Calculated properties

HSE06-D3(BJ)//r²SCAN+rVV10 with a CCSD(T) cluster correction gives the etch step (*CH2)2(*O)SiF + HF(g) → (*CH2)2SiF2 + *OH (HF breaking the Si-O back bond; CH2 in place of two of the site's O neighbours) on α-cristobalite SiO2(101) surface with 4.9 single silanols/nm² (simulation box with 1.63 nm² in-plane area) (remark: not checked against measurements) an E_ads of the reactant (negative if bound) of -0.61 eV and a reaction energy ΔEr (product relative to isolated reactants) of -0.05 eV.

RPBE//rev-vdW-DF2 predicts that the reaction CH3C(CH3)C(CH3)CH3* → CH3C(CH2)C(CH3)CH3* + H* on Ru(10-11) has an apparent activation energy relative to the gas-phase reactant of 0.74 eV.

rev-vdW-DF2 gives C6* chain cleavage to CCCC* and C2* over Al/Rh-terminated RhAl(110) (chain-C6: a chain of bare carbon atoms) (remark: not checked against measurements) a reaction energy with each species adsorbed separately of 0.27 eV.

LAK on r²SCAN geometries predicts that an O atom (neighbours Ga at 1.90 Å (which has 4 O), In at 2.11 Å (4 O), In at 2.17 Å (5 O); 2.47 Å from the defect) at an O vacancy (charge +1; the missing O was bonded to 3 In and 1 Zn; nearest metals In at 2.1 Å, Zn at 2.2 Å, In at 2.2 Å, In at 2.6 Å and Ga at 3.3 Å) in amorphous In-Ga-Zn-O (In:Ga:Zn = 2:1:1) (remark: a learned potential made the glass; it may ionize in a larger cell; this form is never the stable one in HSE06) has a s contribution to the local spin moment in the PAW sphere of 0.010 electrons and a np↑ − np↓ within the atomic PAW sphere of 0.029 electrons.

ωB97M-V//ωB97X-D3(BJ) gives the gas-phase dissociation CoCp(C2H4)2⁻ → Co(C2H4)2⁻ + Cp (remark: not checked against measurements; the double hybrid and the other functionals disagree; spin-contaminated) a dissociation energy D_0 of 2.91 eV.

LAK + Landauer transport predicts that the CsCl-type NiAl(110) / L12 Al3Sc(111) junction (listed from the bottom up, matched at 10:4 surface cells, strained by up to 0.6%, each crystal's close-packed rows turned from the last one's by 6°) (remark: the same calculation in r2SCAN missed its lab check on sharp joins of pure metals; an idealized interface) has a resistance-area product of 1.91 fΩ m², a ⟨R⟩ for electrons incident from the bottom NiAl of 70.6 %, a R̄ for electrons incident from the upper Al3Sc of 44.3 % and an area-normalized Landauer conductance of 0.3014 ×10¹⁵ S/m².

HSE06 on r²SCAN geometries predicts that Sb-substituted SiGe (F-43m, 1.56% Sb occupancy on the Si site, 3.7×10²⁰ cm⁻³) (ordered alloy, neutral dopants in a periodic supercell, undoped r2SCAN lattice parameters, without SOC) (remark: this method missed its lab check) has a calculated Eg(charged) − Eg(neutral) for the undoped host with as many extra electrons in jellium of -0.015 eV, a conductivity effective mass of the undoped host with an equal electron concentration in jellium of 0.324 m_0 and an unscreened plasma energy ħω_p of the undoped host at the same electron density in jellium of 1.25 eV.

HSE06 predicts that Ru on Hf's site in monoclinic HfO2 [P21/c] (charge 0, spin 1, about C1 symmetry, nucleus: O with 3 Hf at 2.08 to 2.14 Å, 2.68 Å from the atom with the most spin) has a ¹⁷O A-tensor eigenvalue of smallest magnitude of -6.30 MHz, an intermediate-magnitude principal value of the ¹⁷O hyperfine tensor of -6.43 MHz, a largest-magnitude principal value of the ¹⁷O hyperfine tensor of -17.8 MHz and a core correction A1c to the ¹⁷O Fermi-contact hyperfine coupling of 2.82 MHz.

r²SCAN molecular dynamics gives one impact of a neutral 25 eV Cl atom on bare W(110) slab (target at 0 K, bombarded at normal incidence, line of incidence 0.87 Å from W in the surface plane and 0.84 Å from W 2.1 Å beneath it, depth zero at the highest host atom, negative on the vacuum side) (remark: one trajectory, not a mean) an E_kin,slab(t = 0.7 fs) of 0.00 eV, an E_kin,slab(t = 5.9 fs) of 0.00 eV, an E_kin,slab(t = 11 fs) of 0.01 eV, an E_kin,slab(t = 16.2 fs) of 0.03 eV, an E_kin,slab(t = 20.7 fs) of 1.54 eV and an E_kin,slab(t = 24.4 fs) of 5.46 eV.

rev-vdW-DF2 predicts that solid Sc(C5Me5)2(CH2SiMe3) (CH2SiMe3 has SMILES C[Si](C)(C)[CH2-]) (molecular solid, P21/c, 4 f.u. per primitive cell) has an average scandium–carbon bond length of 2.480 Å, a min. intermol. C-H dist. of 2.51 Å, a closest intermolecular H···H contact of 2.18 Å and a closest intermolecular C···C contact of 3.53 Å.

r2SCAN predicts that a Ga atom (with a share of the trapped electrons; neighbours O at 1.85, 1.88 and 2.08 Å; nearest metal In at 2.65 Å; 3.49 Å from the defect) at interstitial H (charge -1; as a hydroxyl; nearest metals Ga at 2.4 Å, In at 2.4 Å, Ga at 2.6 Å, Ga at 2.7 Å and Ga at 3.3 Å) in amorphous In-Ga-Zn oxide (In:Ga:Zn = 1:4:1) (remark: not checked against measurements; a learned potential made the glass; metals trap two of the electrons, and in HSE06 such forms are almost never as stable as charge +1; includes a lasting rearrangement of the glass; without the cell's charged background, about 0.2 eV higher per unit of positive charge; with the core hole its sign may differ) has an initial-state Ga 1s core-level binding energy shift relative to the Ga average in the defect-free film of -0.18 eV and an initial-state Ga 1s core-level shift (CLS) from the same atom's binding energy in the pristine structure of -0.20 eV.

r2SCAN predicts that a Ga atom (with a share of the trapped electrons; neighbours O at 1.84, 1.89 and 1.98 Å; nearest metal Zn at 2.45 Å; 2.1 Å from the defect) at an O vacancy (charge 0; the missing O was bonded to 1 In, 1 Ga and 2 Zn; nearest metals Zn at 1.8 Å, Ga at 2.1 Å, In at 2.5 Å, Zn at 2.6 Å and Zn at 2.9 Å) in amorphous In-Ga-Zn oxide (In:Ga:Zn = 1:1:2) (remark: such values missed their lab check; a learned potential made the glass) has a nuclear quadrupole coupling constant C_Q of ⁷¹Ga of -22.1 MHz and an asymmetry parameter η of the electric field gradient tensor of 0.76.

ωB97M(2)//PBE0-D3(BJ) predicts that the gas-phase reaction BH2(NHMe) → BH2 + NHMe (remark: not checked against measurements) has a bond dissociation enthalpy (BDE) at 298 K of 579.6 kJ/mol.

r2SCAN gives an O atom (bonded to 1 In and 2 Zn; 2.31 Å from the defect) at interstitial H (charge -1; as a hydroxyl; nearest metals Zn at 2.4 Å, Zn at 2.4 Å, Zn at 2.6 Å, In at 2.6 Å and In at 2.7 Å) in amorphous In-Ga-Zn-O (In:Ga:Zn = 3:1:2) (remark: not checked against measurements; a learned potential made the glass; it may ionize in a larger cell; metals trap two of the electrons, and in HSE06 such forms are almost never as stable as charge +1; without the cell's charged background, about 0.2 eV higher per unit of positive charge; with the core hole its sign may differ) an initial-state O 1s core-level binding energy shift relative to the O average in the defect-free film of -0.32 eV and an initial-state O 1s core-level shift (CLS) from the same atom's binding energy in the pristine structure of -0.17 eV.

PBEsol gives Pca2₁ Hf0.5Zr0.5O2 with 18.8% Fe on cation sites, compensated by vacancies on 4.69% of O sites (relaxed lattice parameters and positions (zero stress), one Hf13Zr13Fe6O61 SQS, no configurational averaging) (remark: not checked against measurements) a cell parameter a of 5.199 Å, a cell length b of 5.010 Å and a c-axis lattice constant of 5.040 Å.

HSE06 on r²SCAN geometries gives an O atom (bonded to 2 Ga and 2 Zn; 3.91 Å from the defect) at an O vacancy holding one H (charge +1; as H on metal; the missing O was bonded to 2 Ga and 1 Zn; nearest metals Ga at 1.8 Å, Zn at 2.0 Å, Ga at 2.8 Å, Zn at 3.2 Å and In at 3.3 Å) in InGaZnO4 (amorphous) (remark: such values missed their lab check; a learned potential made the glass; the sign means little, as η is near 1) a ¹⁷O quadrupole coupling C_Q (eQV_zz/h) of -1.48 MHz.

r2SCAN gives potassium at the Σ5 (310)[001] symmetric tilt grain boundary in fcc gold (segregation site: most open Au, boundary area per solute atom = 0.54 nm²) (remark: this method missed its lab check) a solute binding energy relative to a substitutional site in bulk Au, negative if bound of -1.30 eV.

r²SCAN on r²SCAN+rVV10 geometries predicts that the reaction Si-N + HBr → Si-Br + H-N of one molecule with one Si-N bond in hydrogenated a-SiCN containing 39 atom % H (Si36N22C28H54 supercell) (one typical 1.77 Å Si–N bond, bonded neighbours: 1 N and 3 C for the target Si, 3 Si for the outgoing N, whose back-bonds lie at 113° and 119° to the bond) (remark: not checked against measurements; the glass is a bond-switching model; the molecule is no longer intact at the start) has an encounter complex energy relative to the infinitely separated molecule and glass of -0.20 eV.

scalar-relativistic CCSD(T) gives a single gas-phase pair of neutral S and In atoms (vs. Ecm, classical scattering on the repulsive part of V(r), lowest state found) (remark: not checked against measurements) a diffusion cross section at 100 eV of 4.00 Å², a diffusion cross section at 300 eV of 2.43 Å² and a diffusion cross section at 1000 eV of 1.29 Å².

HSE06 on r²SCAN geometries predicts that an In atom (bonded to 6 O at 2.13 to 2.38 Å) in amorphous In-Ga-Zn-O (In:Ga:Zn = 5:1:3) (defect-free quenched configuration #1) (remark: such values missed their lab check, which had only other elements; a learned potential made the glass) has a ¹¹⁵In C_Q of 197 MHz.

r2SCAN predicts that the Σ3 (111)[1-10] symmetric tilt grain boundary in fluorite CoSi2 (remark: not checked against measurements; may include another fault beside the boundary; a lower structure may exist) has an EGB of 0.920 J m⁻² and a grain boundary excess volume per unit area of -0.10 Å.

LC-ωPBE-D3(BJ)/SMD//B3LYP-D4 gives the aqueous cleavage of the Si-O bond of Si(OH)2-O in the ring Si(OH)2O(SiH2O)3 (a cluster model of SiO2) by HF (associative pathway, 3 additional explicit waters, etchant concentration 1 mol/L) (remark: this method missed its lab check) a complexation free energy at 25 °C (reactant complex minus separated reactants) of 22.7 kJ/mol, a Gibbs activation energy ΔG‡ of TS1 measured from the separate reactants (2 H transfers with formation of the Si-F bond, 25 °C) of 56.8 kJ/mol, a Gibbs energy change from the separated reactants to the first intermediate (adduct) at 25 °C of 41.4 kJ/mol, a free energy of the hydrogen-transfer transition state TS2 with respect to the isolated reactants at 25 °C of 42.9 kJ/mol, a relative Gibbs energy of the adduct INT2 (25 °C, separated reactants as zero) of 45.8 kJ/mol and a relative Gibbs energy of TS3 (Si-O scission, 25 °C, separated reactants = 0) of 48.2 kJ/mol.

HSE06+rVV10 on r²SCAN+rVV10 geometries gives single Sb adatom on a free-standing pristine GaSe monolayer (remark: the same calculation in r2SCAN+rVV10 missed its lab check) a binding strength at the deepest site, measured from the isolated atom (positive if bound) of 0.25 eV and an energy at the penetration transition state, referenced to the free atom of 0.80 eV.

LDA gives lanthanum ytterbium oxide [Pnma] a static dielectric constant κ (at 0 K) of 30.8.

optB88-vdW//rev-vdW-DF2 gives PF3 adsorbed on the Pt (111) facet (remark: the same calculation in rev-vdW-DF2 missed its lab check on binding energies) a harmonic ΔG_ads at 200 °C, 10 Pa of -0.43 eV, a harmonic ΔG_ads at 300 °C, 10 Pa of -0.17 eV and a harmonic ΔG_ads at 400 °C, 10 Pa of 0.07 eV.

r²SCAN+rVV10 on rescaled PBEsol geometries gives a (401)-oriented surface of aluminum [Fm-3m] (stepped surface with (100) terraces, unreconstructed) (remark: not checked against measurements) a γ_surf of 1.33 J m⁻². In the lab, Al (Fm-3m) shows a mean surface energy of 0.98 J/m² (solid-vapor surface).

r²SCAN+rVV10 gives (Li, Si)-codoped w-GaN with Li on 4.17% and Si on 8.33% of cation sites (relaxed lattice parameters and positions (zero stress), one Ga42Si4Li2N48 SQS, no configurational averaging) (remark: not checked against measurements) a k_t² of 1.7 %.

RPBE//rev-vdW-DF2 predicts that NH2 adsorbed on Mo(110) precovered with 1.7 PhEt per nm² (1.75 nm² cell, PhEt: ethylbenzene) (remark: the same calculation in rev-vdW-DF2 missed its lab check on clean surfaces; the search may have missed a lower arrangement of the layer; the clean surface's cell may differ in width) has a shift in adsorption energy vs. the clean surface (positive if weaker) of 0.27 eV.

PBEsol ΔSCF on r²SCAN geometries predicts that a Sb–Sn defect pair (Sb_Si–Sn_Si) in diamond cubic silicon (charge +1, atom: Sn with 3 Si at 2.52 Å and 1 Sb at 2.74 Å, part of the defect) (remark: such values missed their lab check, which had only other elements; one k-point can split like atoms by about 0.3 eV) has a Sn 3d BE shift referenced to the tin-on-silicon defect with charge 0 of 0.53 eV.

scalar-relativistic r²SCAN gives a single gas-phase pair of neutral Al and Ni atoms (in the lowest electronic state located) an energy difference ΔE between the second-lowest and lowest electronic configurations found at a separation of 1.3 Å of 0.84 eV, an energy difference ΔE between the second-lowest and lowest electronic configurations found at a separation of 1.8 Å of 0.68 eV and an energy difference ΔE between the second-lowest and lowest electronic configurations found at a separation of 2 Å of 0.07 eV.

r2SCAN gives zirconium at a substitutional silicon site at the extrinsic stacking fault on the (111) plane in silicon carbide [F-43m] (charge state 0) (remark: not checked against measurements) a ΔE_seg (site adjacent to the fault plane, nearest position, negative = segregation favored) of -0.216 eV and a change in fault energy per 1% of sites, estimated for a dilute random solid solution of -4.9 mJ/m².

PBE0-D3(BJ)//ωB97X-D3(BJ) gives gas-phase TiCl2(OH) fragmentation yielding TiCl2 and OH (remark: not checked against measurements) a bond cleavage energy at 0 K of 4.84 eV.